compound & case & theory & remark & electronic adsorption energy ΔE_ads, exothermic negative [eV] \\
\hline
GeH4/a-SiO2 with 4.1 surface Si-CH3 groups per nm² & coverage 0.69 per nm², intact & ωB97M-V//r²SCAN+rVV10 & not checked against measurements; one small patch, and a learned potential made the glass & -0.35 \\